Computed values

r2SCAN run on interstitial H near the interface of Al2O3 on cation-terminated In0.5Ga0.5As(001), 0.6 Å into the amorphous Al2O3 from interface 1, the upper cation-terminated (001) face of In0.5Ga0.5As against Al2O3, bonded to 1 O at charge +1, bonded to 1 O at charge -1, Fermi level at the VBM of In0.5Ga0.5As, against H2 molecules (remark: one site in one model; includes a wider rearrangement of the stack; the H stays a proton, with its electrons on the stack's own atoms; not checked against measurements) finished: E_f (q = -1) = 1.55 eV
rev-vdW-DF2 run on N* on Pt(111) (remark: this method missed its lab check) finished: energy of formation from NH3(g) and H2(g) = 1.00 eV
rev-vdW-DF2 run on H adsorbed on the Si-terminated (112) surface of tetragonal WSi2 with 18.5 preadsorbed W atoms per nm², slab area 1.24 × 10⁻¹⁴ cm² per cell (remark: this method missed its lab check on clean surfaces; the layer is metastable) finished: formation energy referenced to gas-phase H2 = -1.00 eV, shift in adsorption energy vs. the clean surface (positive if weaker) = -0.43 eV
HSE06 run on an O vacancy near the interface of orthorhombic HfO2(100) on amorphous Al2O3, 2.8 Å into the orthorhombic HfO2 from interface 2, at a site bonded to 4 Hf, Fermi level at the VBM of orthorhombic HfO2, against O2 molecules (remark: one site in one model; a nearby site is lower; a lower state of another sort isn't counted; not checked against measurements) finished: E_f (q = +2) = -1.34 eV
HSE06 run on an Al vacancy near the interface of pseudomorphic Al0.25Ga0.75N on GaN(0001), 6.1 Å into the Al0.25Ga0.75N from interface 2, the N face, (000-1), of GaN against Al0.25Ga0.75N, at a site bonded to 4 N, Fermi level at the VBM of GaN, against fcc Al (remark: one site in one model; a hybrid's energy for a metal is a doubtful reference; not checked against measurements) finished: E_f (q = 0) = 9.72 eV, E_f (q = -1) = 11.07 eV, E_f (q = -2) = 12.82 eV, E_f (q = -3) = 14.87 eV
HISS run on near-interfacial H_i defect in an a-Al2O3/a-Si3N4 stack, d = 2.3 Å from interface 2 into a-Si3N4, bonding: 1 N (q = +1), 1 Al + 1 Si (q = -1), EF = VBM of a-Si3N4, reference: molecular H2 (remark: one site in one model; not checked against measurements) finished: E_f (q = +1) = -2.43 eV
RPBE//rev-vdW-DF2 run on BH2 adsorbed on Ir(211) already carrying 14.6 F adatoms per square nanometre, slab area 1.09 × 10⁻¹⁴ cm² per cell (remark: the same calculation in rev-vdW-DF2 missed its lab check on clean surfaces; the layer rearranges into a higher form than its reference, and a lower one may exist; the layer has a lower arrangement that the search missed) finished: energy of formation from BH3(g) and H2(g) = -0.88 eV
HISS run on interstitial O in the SiO2/Si(111) interface region, 0.5 Å into the Si from interface 2, bonded to 2 Si at charge 0, Fermi level at the VBM of Si, against O2 molecules (remark: one site in one model; not checked against measurements) finished: E_f (q = 0) = -3.45 eV
HSE06 (relaxed in HSE06) run on one excess H₂O, molecular or hydrolysed into two hydroxyls, in a-GaZnO (Ga:Zn = 1:2), at a site beside a void where it rests at charge 0 as two hydroxyls, with O bonded to Ga at 1.86 Å, Ga at 1.88 Å, and O bonded to Zn at 2.01 Å, Zn at 2.06 Å, Zn at 2.07 Å, Fermi level at the conduction band minimum, against water vapour (remark: a learned potential made the glass; not checked against measurements, and a related check on crystals missed; without dispersion; one site in one model; includes a lasting rearrangement of the glass) finished: E_f (q = 0) = -1.09 eV
HSE06 run on Cl_O defect in amorphous In2O3, oxygen position formerly bound to four indium atoms at 2.10, 2.18, 2.21 and 2.22 Å, Fermi level at the bottom of the conduction band, relative to half a molecule each of Cl2 and O2 (remark: a learned potential made the glass; not checked against measurements; one site in one model; includes a lasting rearrangement of the glass) finished: E_f (q = +1) = 0.83 eV
HSE06 run on near-interfacial Ga_i defect in an a-HfO2/a-InGaZn4O7 stack, 0.1 Å into the amorphous HfO2 from interface 2, bonded to 5 O at charge +3, bonded to 5 O at charge +1, Fermi level at the VBM of amorphous InGaZn4O7, against α-Ga (remark: one site in one model; a hybrid's energy for a metal is a doubtful reference; not checked against measurements) finished: E_f (q = +3) = -8.95 eV, E_f (q = +2) = -4.83 eV, E_f (q = +1) = -2.72 eV
HSE06 run on F interstitial in amorphous In-Ga-Zn-O (In:Ga:Zn = 2:3:1), site where it relaxes to a fluoride ion in charge state -1, F coordinated to two Ga atoms at 1.99 and 1.99 Å, EF at the CBM, relative to ½F2 (remark: a learned potential made the glass; not checked against measurements; one site in one model; may include the glass's own relaxation) finished: E_f (q = -1) = -3.14 eV